Calculated properties

crystal	symmetry	method	ε_2^inter(3 eV)	ε_2^inter(5 eV)
Hf3NZr	Pm-3m	r2SCAN	17	6.9